Computed values

When Sr$_{2}$SbVO$_{6}$ (space group Pm, no. 6) (-2% uniaxial strain parallel to [100]) is calculated with PBE, the mean density of states in a window of roughly ±0.2 eV centred on E$_{F}$ is 0.193 states/eV per atom, the spin polarisation near the Fermi level is 75.27 %, the maximum site-projected spin moment is 0.641 μ_B, the elastic strain energy is 1.744 meV/atom and the uniaxial stress (tension positive) is -1.548 GPa.